r2SCAN+rVV10 predicts that one Ca atom on free-standing graphene with a trivacancy (where it lands, in a periodic sheet of 69 atoms) has a work function Φ from the vacuum level on the atom's side of 3.27 eV.
r2SCAN+rVV10 predicts that the reaction Mo(PhEt)2 → C16H19Mo* + H* (by C-H scission, on the surface's metal atoms; Mo(PhEt)2 = bis(ethylbenzene)molybdenum) at a full inhibitor layer of acetylacetone (enol) (bound by Hacac → C5H7O2* + ½ H2; 3.4 per nm²), less one molecule per cell, on bare TiN(100) (1.78 nm² cell) (remark: its electronic state is in doubt) has a partial charge of the reacting Ti atom at the transition state from Bader analysis of 1.92 e, a partial charge of the reacting C atom at the transition state from Bader analysis of -0.01 e and a partial charge of the reacting H atom at the transition state from Bader analysis of -0.42 e.
HSE predicts that a Ge substitutional on N in wurtzite GaN in P63mc (in its lowest form at each charge) (remark: not checked against measurements) has a lowest eigenvalue of the elastic dipole tensor in charge state +1, with the Fermi level at the VBM (positive for lattice expansion) of 19.9 eV, a P_2 (principal elastic dipole components ordered P_1 ≤ P_2 ≤ P_3, positive = expansive), q = +1, E_F = E_VBM of 19.9 eV and a maximum eigenvalue of the elastic dipole tensor P_ij for q = +1 and E_F = E_VBM (positive = expansive) of 27.2 eV.
r2SCAN+rVV10 predicts that the reaction [C2H3O2]* + Ru(chd)(CO)3 → [C2H3O2]Ru(chd)(CO)2* + CO (Ru(chd)(CO)3 = tricarbonyl(1,3-cyclohexadiene)ruthenium) at a full inhibitor layer of acetic acid (bound by AcOH + NH2* → C2H3O2* + NH3; 4.3 per nm²), less one molecule per cell, on amorphous Si3N4 surface with 4.3 NH2 nm⁻² and 4.3 NH nm⁻² (1.16 nm² cell) (remark: not checked against measurements; its edge-sharing tetrahedra may be unusually reactive; one patch of a glass that a learned potential made; the separated products may be too high; the slab has a lower form) has an E(separated products) − E(separated reactants) of 0.90 eV.
r2SCAN+rVV10 gives HfO2 in the tetragonal P42/nmc phase with 3.12% gadolinium and 3.12% niobium substitution on the cation sublattice (stress-free, one quasi-random Hf30GdNbO64 cell) an average Bader charge of Gd of 2.22 e, an average Bader charge of Hf of 2.74 e, an average Bader charge of Nb of 2.84 e and an average Bader charge of O of -1.36 e.
LAK on r2SCAN+rVV10 geometries predicts that Nb-substituted 2H-MoSe2 (P63/mmc, 4.17% of Mo replaced, N_Nb = 6.7×10²⁰ cm⁻³) (bulk layered crystal, periodic array of neutral dopants, at the undoped r2SCAN+rVV10 lattice, no spin-orbit coupling) (remark: not checked against measurements) has a hole Fermi energy E_v − E_F of the undoped host at equal hole density in the rigid-band approximation of 0.292 eV and a N(E_F) of the undoped host with rigid bands at the same hole concentration of 3.9e+21 per eV per cm³.
HSE06-D3(BJ)//r2SCAN+rVV10 with a ωB97M-V cluster correction gives the etch step (*O)3Ti(OH) + HCl(g) → (*O)3TiCl + H2O(g) (HCl replacing OH; Ti in place of the reacting Si atom) on α-cristobalite SiO2(101) with 4.9 single silanols per nm² (1.63 nm² cell) (remark: r2SCAN+rVV10 missed its lab check on barriers; a higher saddle may lie on the way; the saddle covers only a later part of the step; the saddle covers only part of the step) an E_a,rev (from adsorbed products) of 0.26 eV.
transition-state theory on r2SCAN+rVV10 predicts that butanethiol adsorbed on adsorbate-free amorphous HfO2 (1.19 nm² cell, gas at 10 Pa) (remark: one patch of a glass that a learned potential made) has a common logarithm of the fraction of sites occupied by the intact molecule at equilibrium at 250 °C, disregarding reactions of 0.0.
RPBE//rev-vdW-DF2 gives c-C(CHC)CCCHCHCH/Ru(0001) (remark: the same calculation in rev-vdW-DF2 missed its lab check) a ΔE_f [CH4(g)/H2(g) reference] of 10.15 eV.
transition-state theory on HSE06-D3(BJ)//r2SCAN+rVV10 gives the reaction H* + H* → H2(g) (recombinative desorption) at neighbouring atoms of two dimers in one row (Si-H and Si-H) on H-covered Si(001)-2×1, with one Sn atom in the nearest like top site that isn't bonded to the site (2.36 nm² cell) (remark: r2SCAN+rVV10 missed its lab check on barriers) a log10[k(400 °C)/s⁻¹] of -2.8, a log10[k(600 °C)/s⁻¹] of 1.1, a log10[k(800 °C)/s⁻¹] of 3.6 and a log10[k(1000 °C)/s⁻¹] of 5.2.
ωB97M-V/C-PCM//B3LYP-D4 predicts that the aqueous cleavage of the B-N bond of B(OH)2-NHB(NH2)2 (a cluster model of boron nitride) by HF with H3O⁺ (3 further explicit waters, etchant at 1 mol/L, its parts already together, associative path) (remark: this method missed its lab check) has a Gibbs free energy of the reactant complex relative to the separated reactants at 25 °C of -31.3 kJ/mol, a G(TS1) − G(separated reactants) for B–F bond formation with H transfer at 25 °C of 17.2 kJ/mol, a ΔG of the first intermediate (adduct) vs. separated reactants at 25 °C of -13.5 kJ/mol, a Gibbs energy ΔG of transition state 2 (transfer of hydrogen) relative to the infinitely separated reactants at 25 °C of 7.6 kJ/mol, a free energy of intermediate 2 (an adduct) with respect to the isolated reactants at 25 °C of -31.7 kJ/mol and a Gibbs free energy of TS3 (B-N bond cleavage) relative to the separated reactants at 25 °C of -32.5 kJ/mol.
r2SCAN+rVV10//rev-vdW-DF2 gives the reaction Pt(MeCp)(CH3)* → Pt(MeCp)* + CH3* on Pt(111) (remark: this method puts whole depositions too far uphill) a reaction energy relative to isolated adsorbed species, without coadsorbate interactions of 0.07 eV.